Crystal	Space group	Theory	Remark	Result
BaHfSb₂	R3̄m, rhombohedral	r²SCAN+rVV10	-	density of states at the Fermi energy 0.17 per eV per atom
MnNi4Zn5	P4/mmm	r2SCAN	metallic, and in good metals electrons carry most of the heat	B/G 2.41; P-wave velocity V_P 5.05 km/s; transverse acoustic velocity 2.61 km/s; average sound speed v_avg 2.92 km/s; Debye temperature 379 K; κ_ph,min 1.1 W/(m K)
RaAu₂F₁₂	P4̄m2, tetragonal	r²SCAN+rVV10	-	average Bader charge of Ra 1.81 e; average Bader charge of Au 2.18 e; average Bader charge of F -0.52 e
Ca₇Pd₂Au₂	Imm2, orthorhombic	r2SCAN	-	lightness in the CIE L*a*b* color space 85; redness (a*) -2; color parameter b* 16; CIE 1976 a,b chroma 16
KCoVCl₆	C2, monoclinic	r²SCAN+U+rVV10	-	conduction-band density-of-states effective mass 7.3 m0; effective conduction band density of states (300 K) 4.9e+20 per cm³; E(next same-spin CB) − E(lowest CB) 1.25 eV; ΔE from CBM to opposite-spin CBM 1.22 eV; hole mass 6.6 m0; density of states effective mass of holes 3.4 m0
Ti₂NbAu	P4/mmm, tetragonal	r2SCAN	-	Ti 3d PDOS per atom integrated over occupied states 2.9; Ti 3d-band center vs. E_F (occupied states) -1.41 eV; Nb 4d PDOS per atom integrated over occupied states 4.6; Nb 4d-band center vs. E_F (occupied states) -1.52 eV; Au 5d PDOS per atom integrated over occupied states 9.5; Au 5d-band center vs. E_F (occupied states) -5.43 eV
CsPuVSe₄	P2₁/m, monoclinic	r²SCAN+rVV10	-	V quadrupolar coupling constant C_Q (absolute value) 6.53 MHz; highest pure quadrupole resonance frequency of vanadium 1.39 MHz
Ni5RhPt4	P4/mmm	r2SCAN	-	shear modulus of elasticity 103 GPa; elastic modulus (E) 270 GPa; Poisson's ratio 0.31; crystallographic density D_x 15 g/cm^3; hydrostatic bulk modulus 234 GPa; A_U 0.53
CsMgSbCl₆	P312, trigonal	r²SCAN+rVV10	-	minimum magnesium–chlorine bond distance d_min 2.51 Å; minimum antimony–chlorine bond distance d_min 2.66 Å; minimum cesium–chlorine bond distance d_min 3.43 Å
Y₂AgIn₂	Amm2, orthorhombic	r2SCAN	-	C44 45.4 GPa; C55 34.3 GPa; C66 38.9 GPa
Y3BiSe6	P21/m	r²SCAN shifted to the HSE06 gap + spin-orbit coupling	-	refractive index at 589 nm for light polarized along b 3.57; refractive index n at 46° from [100] (λ = 589 nm) 3.56; principal refractive index at 589 nm (axis inclined 26° to c) 3.83
Sc₃AgC	R3̄c, rhombohedral	r2SCAN	-	real part of the dielectric function at 633 nm 9.9; imaginary part of the dielectric constant at a wavelength of 633 nm 14
Cu₃(SeO₃)₂F₂	C2/m, monoclinic	r²SCAN+rVV10	-	energy above the hull (EAH) 61 meV atom⁻¹; energy of cohesion 3.84 eV/atom; crystallographic density D_x 4.75 g/cm^3
Sc₄AgIn₂Ga	R3̄m, rhombohedral	r2SCAN	-	shear modulus of elasticity 27.7 GPa; elastic modulus (E) 74.3 GPa; Poisson's ratio 0.34; crystallographic density D_x 5.82 g/cm^3; hydrostatic bulk modulus 79.0 GPa; A_U 5.7
RhPdZn₂	P4/mmm, tetragonal	r2SCAN	-	Rh 4d PDOS at E_F (states/eV/Rh atom) 0.39; Pd 4d PDOS at E_F (states/eV/Pd atom) 0.12; Zn 3d PDOS at E_F (states/eV/Zn atom) 0.010
Sr₂AgIn₃Ga₄	P4̄m2, tetragonal	r2SCAN	-	plasma frequency 4.18 eV; √⟨v_F²⟩ 7.42 ×10⁵ m/s; ρ_0λ product 22.1 ×10⁻¹⁶ Ω m²; smallest intraband plasma frequency 2.59 eV; maximum Drude plasma frequency 4.78 eV; best-axis ρλ 17.4 ×10⁻¹⁶ Ω m²
Ca2ScRh7As3	I-4m2	r2SCAN	-	As 4p PDOS per atom integrated over occupied states 3.7; As 4p-band center vs. E_F (occupied states) -4.28 eV
Y₄RuZn₃	P4/mmm, tetragonal	r2SCAN	-	imaginary part of the interband dielectric function at 0.5 eV 36; imaginary part of the interband dielectric function at 0.75 eV 21; imaginary part of the interband dielectric function at 1 eV 23; imaginary part of the interband dielectric function at 1.25 eV 14; imaginary part of the interband dielectric function at 1.5 eV 17; imaginary part of the interband dielectric function at 2 eV 16
La₂Au₁₂Al₇	P6̄, hexagonal	r2SCAN	-	La 5d PDOS at E_F (states/eV/La atom) 0.88; La 4f PDOS at E_F (states/eV/La atom) 0.096; Au 5d PDOS at E_F (states/eV/Au atom) 0.091; Al 3p PDOS at E_F (states/eV/Al atom) 0.44
BaSrCa₂Au	P4/mmm, tetragonal	r2SCAN	-	density of states at the Fermi energy 0.73 per eV per atom
Sr₂TiPd₃As₄	P4̄m2, tetragonal	r2SCAN	-	bulk modulus 90 GPa
Rb₂PaF₇	C2/c, monoclinic	r2SCAN	-	C11 57.5 GPa; C12 25.1 GPa; C13 32.3 GPa; C22 63.0 GPa; C23 23.3 GPa; C33 71.3 GPa
Y3Mn4Ge4	Immm	r2SCAN	-	minimum manganese–germanium bond distance d_min 2.57 Å; minimum yttrium–germanium bond distance d_min 3.03 Å
Ta₆CoGa₂	P6̄2m, hexagonal	r2SCAN	-	Ga quadrupolar coupling constant C_Q (absolute value) 22.3 MHz; highest pure quadrupole resonance frequency of gallium 11.1 MHz